First-principles data

B$_{2}$CrRe$_{3}$ (space group #26) by r²SCAN → ρ 15.94 g/cm^3, formation energy with respect to competing phases 36 meV/atom, cohesive energy 6.67 eV per atom, electronic DOS g(E$_{F}$) 0.53 per eV per atom
BCs$_{3}$LiS$_{4}$ (space group #12) by r²SCAN → heat of formation -1.18 eV per atom